| Formula | System | Functional | Remark | Result |
|---|---|---|---|---|
| SiHCl₂* dissociation to SiCl₂* + H* at the (0001) surface of ruthenium | - | optB88-vdW//rev-vdW-DF2 | the same calculation in rev-vdW-DF2 missed its lab check | transition-state energy relative to the adsorbed reactant 0.00 eV |
| surface reaction cyclo[CH(O)CH₂CHCHCHCH₂CH₂CH](ads) → cyclo[CH(O)CH₂CHCHCHCHCH₂CH](ads) + H(ads) on Cu(111) | - | r²SCAN+rVV10//rev-vdW-DF2 | the same calculation in rev-vdW-DF2 missed its lab check | transition-state energy relative to the adsorbed reactant 0.67 eV |
| SiH(ads) → H(ads) + Si(ads) on CoSi(100) (Co/Si termination) | - | optB88-vdW//rev-vdW-DF2 | the same calculation in rev-vdW-DF2 missed its lab check | transition-state energy relative to the adsorbed reactant 0.03 eV |
| the reaction MoO2(acac)* → MoO(acac)* + O* on Mo(111) | acac: acetylacetonate | r²SCAN+rVV10//rev-vdW-DF2 | the same calculation in rev-vdW-DF2 missed its lab check | transition-state energy relative to the adsorbed reactant 0.91 eV |
| the reaction Ti(N(CH3)2)3(Cp)* → Ti(CH3NCH2)(N(CH3)2)2(Cp)* + H* on Si-terminated C54-TiSi2(111) | - | rev-vdW-DF2 | this method missed its lab check; the barrier may be too low, as DFT didn't follow the whole path | transition-state energy relative to the adsorbed reactant 1.11 eV; E_a,app (from the gas-phase reactant) -0.13 eV |
| CH₃C(CH₃)O* → CH₃CCH₃* + O* on the Al-terminated Al₃Ti(110) surface | - | rev-vdW-DF2 | this method missed its lab check | transition-state energy relative to the adsorbed reactant 0.25 eV; E_a,app (from the gas-phase reactant) -0.95 eV |
| SiH₃SiH* → SiH₃* + SiH* on Ni-terminated δ-Ni₂Si(100) (lattice parameters b < a < c) | - | optB88-vdW//rev-vdW-DF2 | the same calculation in rev-vdW-DF2 missed its lab check | transition-state energy relative to the adsorbed reactant 0.10 eV |
| bond cleavage in MoF₅* yielding MoF₄* and F* on the Mo/N-terminated (001) facet of β-phase Mo₂N | - | optB88-vdW//rev-vdW-DF2 | the same calculation in rev-vdW-DF2 missed its lab check; it probably has a faster way to split | transition-state energy relative to the adsorbed reactant 0.90 eV; E_a,app (from the gas-phase reactant) -4.66 eV |
| reaction Rh(acac)(CO)2* → Rh(acac)(CO)* + CO* on Rh(111) precovered with 3.8 NH per nm² | 1.57 nm² cell, acac: acetylacetonate | rev-vdW-DF2 | this method missed its lab check on clean surfaces' barriers | transition-state energy relative to the adsorbed reactant 0.40 eV; E_a,app (from the gas-phase reactant) -2.44 eV; ΔΔE_TS (covered − clean, each vs. gas phase) 0.59 eV |
| the reaction W((CH3)3CN)2(N(CH3)2)2* → W((CH3)3CN)2(CH3NCH2)(N(CH3)2)* + H* on W(110) | - | optB88-vdW//rev-vdW-DF2 | the same calculation in rev-vdW-DF2 missed its lab check | transition-state energy relative to the adsorbed reactant 0.70 eV; E_a,app (from the gas-phase reactant) -3.91 eV |
| *SiH₂OCH₃ decomposition to *CH₃O + *SiH₂ over the Si-terminated (021) facet of ZrSi₂ (lattice constants c < a < b) | - | optB88-vdW//rev-vdW-DF2 | the same calculation in rev-vdW-DF2 missed its lab check | transition-state energy relative to the adsorbed reactant 0.81 eV |
| the reaction cyclo[CH2CH2CH2CH2CH2]* → cyclo[CH2CH2CH2CH2CH]* + H* on Si-terminated MnP-type RhSi(011) (axes b < a < c) | - | r²SCAN+rVV10//rev-vdW-DF2 | the same calculation in rev-vdW-DF2 missed its lab check | transition-state energy relative to the adsorbed reactant 1.02 eV; E_a,app (from the gas-phase reactant) 0.46 eV |
| the reaction Ti(N(CH3)2)2(NH)* → Ti(N(CH3)2)2N* + H* on N/Ti-terminated TiN(100) | - | RPBE//rev-vdW-DF2 | - | transition-state energy relative to the adsorbed reactant 1.22 eV |
| the reaction Al(N(CH3)2)Cl2* → AlCl2* + N(CH3)2* on Al-terminated γ-TiAl(110) | - | RPBE//rev-vdW-DF2 | - | transition-state energy relative to the adsorbed reactant 0.88 eV; E_a,app (from the gas-phase reactant) -0.46 eV |
| SiH₂I₂* → SiHI₂* + H* on the Si-terminated Mo₃Si(110) surface | - | r²SCAN+rVV10//rev-vdW-DF2 | the same calculation in rev-vdW-DF2 missed its lab check; it probably has a faster way to split | transition-state energy relative to the adsorbed reactant 0.14 eV; E_a,app (from the gas-phase reactant) -1.82 eV |
| SiHCl* → SiH* + Cl* on the Mo/Si-terminated (110) surface of tetragonal MoSi₂ | - | rev-vdW-DF2 | this method missed its lab check | transition-state energy relative to the adsorbed reactant 0.09 eV |
| SiH₂N(C(CH₃)(NCH(CH₃)₂))(CH(CH₃)₂)* → SiHN(C(CH₃)(NCH(CH₃)₂))(CH(CH₃)₂)* + H* on the Co/Si-terminated CoSi₂(110) surface | - | r²SCAN+rVV10//rev-vdW-DF2 | the same calculation in rev-vdW-DF2 missed its lab check | transition-state energy relative to the adsorbed reactant 0.26 eV |
| HCO(ads) → CO(ads) + H(ads) on Al₃Sc(111) with mixed Al/Sc termination | - | r²SCAN+rVV10//rev-vdW-DF2 | the same calculation in rev-vdW-DF2 missed its lab check | transition-state energy relative to the adsorbed reactant 1.01 eV |
| the reaction SiHF2* → SiF2* + H* on Si-terminated tetragonal WSi2(112) | - | RPBE//rev-vdW-DF2 | - | transition-state energy relative to the adsorbed reactant 0.72 eV |
| reaction Co(tmeda)Cl2* → CoCl2* + tmeda* on Co(0001) | tmeda: tetramethylethylenediamine | r²SCAN+rVV10//rev-vdW-DF2 | the same calculation in rev-vdW-DF2 missed its lab check; a bond is so stretched that an adsorbate may be little more than its pieces; a lower path, on which other bonds change too, may exist; the barrier may be far too high, as the path may not begin at the reactant's lowest pose; it probably has a faster way to split; only an estimate, as no saddle converged | transition-state energy relative to the adsorbed reactant 1.97 eV |
| Al(CH₃)I* → Al(CH₃)* + I* on the Al-terminated Al₃Ta(110) surface | - | optB88-vdW//rev-vdW-DF2 | the same calculation in rev-vdW-DF2 missed its lab check; the saddle has no imaginary mode on a rigid slab; the top lies below the separated reactants or products | transition-state energy relative to the adsorbed reactant 0.31 eV |
| CH₃CH(CH₂)NC(CH₂)N(ads) → CH₃C(CH₂)NC(CH₂)N(ads) + H(ads) on NiSi(111) with mixed Ni/Si termination | - | optB88-vdW//rev-vdW-DF2 | the same calculation in rev-vdW-DF2 missed its lab check; a much lower path may exist | transition-state energy relative to the adsorbed reactant 1.31 eV |
| reaction SiN(C(CH3)(NCH3))(CH3)* → Me-amd* + Si* on Ru/Si-terminated CsCl-type RuSi(110) | Me-amd: N,N'-dimethylacetamidinate | RPBE//rev-vdW-DF2 | the barrier may be far too high, as the path may not begin at the reactant's lowest pose | transition-state energy relative to the adsorbed reactant 0.61 eV |
| surface reaction cyclo[CH(CH₂CH₃)CH₂CH₂CH₂CH₂](ads) → cyclo[C(CH₂CH₃)CH₂CH₂CH₂CH₂](ads) + H(ads) on Ir(111) | - | optB88-vdW//rev-vdW-DF2 | the same calculation in rev-vdW-DF2 missed its lab check; further bonds break past the saddle | transition-state energy relative to the adsorbed reactant 0.76 eV; E_a,app (from the gas-phase reactant) -0.21 eV |